ωB97X-D3(BJ) gives the gas-phase ligand exchange Al(N(CH3)2)3 + AlH3 → AlH(N(CH3)2)2 + AlH2(N(CH3)2) a reaction entropy at 298 K and 1 bar of 30.4 J/(mol K) and a zero-point contribution to the reaction enthalpy of 5.2 kJ/mol. HSE06 hybrid DFT predicts that host Al-O bond close to the interface of an amorphous HfO₂ film on amorphous Al₂O₃ (0.3 Å into the amorphous Al2O3 from interface 2, total charge 0, reaction: among the atoms of Al-O + H2, a step that breaks H-H and forms Hf-H, Hf-H and O-H) (remark: one path at one site in one model; a more direct path may be much lower; not checked against measurements) has an energy of the transition state relative to the neutral site alone and H2 in the gas of 2.02 eV. r2SCAN meta-GGA predicts that an O atom (bonded to 4 In; 2.34 Å from the defect) at an O vacancy (charge +2; the missing O was bonded to 3 In and 1 Ga; nearest metals Ga at 1.6 Å, In at 2.1 Å, In at 2.5 Å, In at 2.8 Å and In at 3.3 Å) in amorphous InGaZnO_x (In/Ga/Zn molar ratio 4/1/1) (remark: such values missed their lab check; a learned potential made the glass) has a quadrupole coupling C_Q of ¹⁷O of 2.18 MHz and a field-gradient asymmetry η of 0.48. LAK on r2SCAN geometries predicts that a Zn atom (bonded to 5 O; 2.13 Å from the defect) at an O vacancy (charge +2; the missing O was bonded to 1 In, 1 Ga and 2 Zn; nearest metals Zn at 2.0 Å, Ga at 2.1 Å, Zn at 2.1 Å, In at 2.9 Å and Zn at 3.1 Å) in InGaZnO₄ (amorphous, low density, 4.75 g/cm³) (remark: such values missed their lab check; a learned potential made the glass) has a quadrupole coupling C_Q of ⁶⁷Zn of -25.1 MHz. PW6B95-D3(BJ)//ωB97X-D3(BJ) gives the silyl-transfer reaction SiH(CH₃)₃ + SiH₄ → CH₃Si(CH₃)₂SiH₃ + H₂ in the gas phase (remark: not checked against measurements) an activation enthalpy at 298 K (from separated reactants, singlet path) of 287.2 kJ/mol. r2SCAN+rVV10 gives Ruddlesden-Popper Ca2HfO4 ((001) film at +2% biaxial strain, space group Pbca) (remark: not checked against measurements) a strain energy relative to the stress-free cell of 65.8 meV per formula unit and a mean in-plane stress (positive if tensile) of 4.8 GPa. CCSD(T)//ωB97X-D3(BJ) predicts that the gas-phase dissociative electron attachment e⁻ + TeMeCl → TeCl⁻ + CH3 (remark: not checked against measurements) has a thermochemical threshold energy at 0 K of -0.11 eV. r2SCAN meta-GGA gives C on Si's site next to interstitial Na in α-quartz SiO2 (P3221) (charge +1, C1 symmetry, atom: the defect's C, with 4 O as neighbours) an on-site force constant (stiffest axis, with all other atoms held) of 45.9 eV/Å², an on-site force constant (middle axis, with all other atoms held) of 38.3 eV/Å² and an on-site force constant (softest axis, with all other atoms held) of 34.7 eV/Å². r2SCAN meta-GGA predicts that one additional K atom in an amorphous SiOₓ network with x = 1.5 (q = +1, cell-to-cell mean) (remark: not checked against measurements; the glass is a bond-switching model) has a barrier to migrate 10 Å from its lowest site of 1.36 eV. r2SCAN+rVV10 predicts that bare W(110) following fluorine adsorption, 21.2 × 10¹⁴ cm⁻² F added (surface area of 0.85 nm² per cell) (remark: a rebuilt layer, which a real surface needn't reach; from a provisional projection) has a mean F-W ICOHP (added F bonded to 2 W) of -3.14 eV and a mean F-W bond order ICOBI (added F bonded to 2 W) of 0.33. RPBE//rev-vdW-DF2 predicts that splitting of chemisorbed CH₃CCH into adsorbed CH₃CC and a hydrogen adatom on Si-terminated Mo₅Si₃(110) has an activation barrier from the adsorbed reactant of 1.58 eV and an energy of the transition state relative to the gas-phase reactant of -0.23 eV. r2SCAN meta-GGA predicts that an O-site vacancy in a stack of orthorhombic Hf₀.₅Zr₀.₅O₂ between two TiN(111) contacts with O added at an areal density of 5.6 nm⁻² (in o-Hf₀.₅Zr₀.₅O₂, 6.3 Å from the electrode surface plane at interface 1, 2 Hf + 2 Zr site coordination, areal density 6.3×10¹³ cm⁻²) (remark: one site in one model; not checked against measurements) has a formation energy at the electrode's Fermi level (against O2 molecules) of 6.17 eV, a scavenging energy to move this site's O into the electrode (negative if favourable) (between the electrode's inner atoms) of 7.30 eV, a scavenging energy to move this site's O into the electrode (negative if favourable) (in a vacancy of N that the electrode already has) of 1.23 eV and an energy to move this site's O to the nearer interface (negative if favourable) of 1.54 eV. HISS predicts that Siᵢ in 4H-SiC (μ_tot(q = +3) = 1 μB, μ_tot(q = +2) = 0 μB) (remark: one charge is never the lowest (negative U); such values missed their lab check) has a vertical emission energy if radiative (electron capture at charge +3) of 2.09 eV, a vertical photoionization energy (electron release from charge +2) of 2.90 eV, a vertical emission energy if radiative (hole capture at charge +2) of 0.78 eV and a vertical photoionization energy (hole release from charge +3) of 1.59 eV. HSE06 hybrid DFT gives Hf on Ga's site next to a vacancy of Ga in wurtzite GaN (P63mc) (in the lowest form on its migration path) (remark: a rival form or path lies close; not checked against measurements) a lowest principal value of the elastic dipole (positive if it expands the crystal) (charge -2, Fermi level at the valence band top) of 4.0 eV, a middle principal value of the elastic dipole (positive if it expands the crystal) (charge -2, Fermi level at the valence band top) of 13.1 eV and a highest principal value of the elastic dipole (positive if it expands the crystal) (charge -2, Fermi level at the valence band top) of 14.4 eV. PBEsol ΔSCF on r2SCAN+rVV10 geometries gives a Mo atom (in C8H25MoN4; bonded to 4 N, and to Ru of the surface) of reacted Mo(NMe2)4 (turned into C8H25MoN4 (with H from the slab, on Ru)) on (0001) surface of ruthenium with every fcc hollow occupied by one hydrogen atom (adsorbed at an areal density of 0.99/nm²) (remark: its lab check passed, but had no case like this; its calibration, in a metal, may not carry over; other products may be lower; less sure for a transition metal in a compound) a core-level Mo 3d5/2 binding energy (from the Fermi level, calibrated to one measured line) of 229.17 eV. ωB97M-V//PBE0-D3(BJ) gives the gas-phase reaction ZnH(OEt) → Zn + EtOH (remark: not checked against measurements) an activation enthalpy at 298 K (one step) of 269.7 kJ/mol, a Gibbs energy of activation at 298 K and 1 bar (one step) of 267 kJ/mol, a Gibbs energy of activation at 500 K and 1 bar (one step) of 266 kJ/mol and a Gibbs energy of activation at 700 K and 1 bar (one step) of 265 kJ/mol. HISS gives the N-for-O substitution in amorphous In-Zn oxide with 1 In to every 3 Zn (O position with first-shell Zn at 1.99, 2.02 Å and In at 2.13, 2.30 Å in the undefected host, E_F at the CB minimum, (1/2)N₂ and (1/2)O₂ as energy references) (remark: a learned potential made the glass; not checked against measurements, and a related check on crystals missed; a single hole may be bound too weakly; one site in one model) a formation energy (charge 0) of 5.01 eV. transition-state theory on optB88-vdW//r2SCAN+rVV10 gives the reaction PCl3 → PCl2* + Cl* on adsorbate-free Si₀.₅Ge₀.₅(100) with p(2×2) dimer buckling (supercell area 1.22 nm², p_gas = 10 Pa) (remark: r2SCAN+rVV10 missed its lab check on sticking probabilities; an upper limit; no saddle was found; one random arrangement of the alloy) a log10 of the reaction probability per collision (250 °C) of 0.0. PBEsol on rescaled r2SCAN geometries (VASP) predicts that substitutional Be on the Ga site at the (111) extrinsic stacking fault in gallium arsenide (GaAs) (F4̄3m, #216) (q = -1) (remark: not checked against measurements; uncertain by about 0.005 eV from the potential step across the fault) has a segregation energy (on the site nearest the fault plane, negative if bound, from the side of the polar fault on which the guest's energy is lower) of 0.013 eV. optB88-vdW//rev-vdW-DF2 gives *HCN → *CN + *H over Cu(111) (remark: not checked against measurements) a reaction energy (each species adsorbed separately) of -0.28 eV. r2SCAN meta-GGA predicts that an unsupported 0.68-nm-thick nanosheet with (112) faces, made of niobium arsenide (NbAs) (I4₁md, #109) (6 atomic planes, asymmetric terminations, upper face ending in Nb, 300 K, conduction in the [11̄0] direction, site-projected within atomic spheres) (remark: magnetic here, unlike the bulk, perhaps spuriously; functionals differ widely on its moments; gapped, so only thermal carriers conduct and the value is very unsure) has a share of the ballistic conductance (layer 1 from the top, Nb) of 52.0 %, a share of the ballistic conductance (layer 2 from the top, As) of 4.4 %, a share of the ballistic conductance (layer 3 from the top, Nb) of 19.6 %, a share of the ballistic conductance (layer 4 from the top, As) of 2.0 %, a share of the ballistic conductance (layer 5 from the top, Nb) of 20.0 % and a share of the ballistic conductance (layer 6 from the top, As) of 2.2 %. RPBE ΔSCF on r2SCAN+rVV10 geometries gives a surface Ir atom (bonded to 9 Ir, and to O of the adsorbate; 1.2 Å below the adsorbate-free surface's top heavy atom) beside intact adsorbed Mo(CO)6 on Ir(111), with a quarter layer of O in fcc hollows (2×2) (coverage 0.98 per nm²) (remark: its lab check passed, but had no case like this; partly dissociated, with a bond stretched by over 18%; at best metastable, as a reacted form is lower; a bond of the surface opens) a core-level Ir 4f7/2 binding energy (from the Fermi level, calibrated to one measured line) of 60.39 eV and a core-level Ir 4f7/2 binding-energy shift (relative to the substrate's own line) of -0.42 eV. r2SCAN meta-GGA gives an O atom (bonded to 2 In and 1 Ga; 2.86 Å from the defect) at interstitial H (charge +1; as a hydroxyl; nearest metals Ga at 2.5 Å, Ga at 2.6 Å, In at 2.7 Å, In at 2.8 Å and In at 2.9 Å) in amorphous In-Ga oxide (In:Ga = 2:1) (remark: not checked against measurements; a learned potential made the glass; without the cell's charged background, about 0.2 eV higher per unit of positive charge; with the core hole its sign may differ) an initial-state O 1s binding-energy shift (relative to its element's mean in the defect-free film) of -0.46 eV and an initial-state O 1s binding-energy shift (relative to the same atom without the defect) of -0.10 eV. HSE06 ΔSCF on r2SCAN+rVV10 geometries predicts that an O atom (in O2; bonded to O, and to Si of the surface) of reacted O2 (split into O (on N) and O (on Si)) on amorphous Si3N4 with 4.3 NH2 and 4.3 NH per nm² (coverage 0.86 per nm²) (remark: its lab check passed, but had no case like this; one small patch, and a learned potential made the glass; the surface is metastable, as it has a lower form; other products may be lower; less sure, as electrons probably drifted into a level that the hole pulls down) has a core-level O 1s binding energy (from the vacuum level of the adsorbate-free surface, calibrated to one measured line) of 534.55 eV. r2SCAN-D4//ωB97X-D3(BJ) predicts that e + Te(CF₃) → CF₃+ + Te- + e (ion-pair production, gas phase) (remark: not checked against measurements) has a thermochemical threshold energy at 0 K of 9.25 eV. optB88-vdW//rev-vdW-DF2 gives the reaction P(CH3)2* → PCH3* + CH3* on Al-terminated θ-CuAl2(001) (remark: not checked against measurements) a reaction energy (each species adsorbed separately) of -0.48 eV. r2SCAN-D4//ωB97X-D3(BJ) gives the gas-phase dissociative electron attachment e⁻ + W(NtBu)(NMe2) → W(NMe2)⁻ + NtBu (remark: not checked against measurements; a ground state's spin is unsure) a thermochemical threshold energy at 0 K of 5.02 eV. RPBE on r2SCAN geometries gives Si diffusing by the vacancy mechanism in NiAl intermetallic (Pm3̄m, #221) (on the Al sublattice, in a pair with one Al vacancy) (remark: not checked against measurements; an upper bound; activation energies built on it missed their lab check) a migration barrier (in all three dimensions) of 1.67 eV and a top of the highest hop in which the guest moves (above the lowest guest-vacancy pair) of 1.58 eV. ωB97M-V//ωB97X-D3(BJ) predicts that loss of neutral NH₃ on electron ionization of gas-phase Al(NH₃) to leave Al⁺ and 2 free electrons (remark: not checked against measurements; a structure keeps a stray imaginary mode) has a thermochemical threshold energy at 0 K of 6.11 eV. RPBE on r2SCAN geometries predicts that Al on Si's site at the stacking fault on (110) in WSi2 (I4/mmm) (with a shift of 1/4[1-11]) (remark: not checked against measurements) has a segregation energy (on the site nearest the fault plane, negative if bound) of -0.165 eV. r2SCAN meta-GGA predicts that F on O's site in amorphous In-Ga-Zn oxide (In:Ga:Zn = 3:1:2) (charge +1, as a fluoride ion, with F bonded to Zn at 2.02 Å, In at 2.13 Å, In at 2.18 Å) (remark: a learned potential made the glass) has a highest harmonic wavenumber of the defect's atoms, with the host held of 436 cm-1 and a Bader charge of that F of -0.79 e. r2SCAN on r2SCAN+rVV10 geometries predicts that one H2O molecule in amorphous HfSiO4 (at one cell's bottleneck, centred 1.37 Å from the nearest atom of the undisturbed glass, closest contact H to O 1.70 Å) (remark: not checked against measurements; a learned potential made the glass; bonds of the glass change; for the intact gas, which may also react with the glass; the barrier is only a lower bound for its path) has a barrier to permeation (highest point of the easiest path through the glass, relative to the free gas) of 0.55 eV and a barrier to diffusion (highest point of the easiest path through the glass, relative to the lowest site) of 1.59 eV.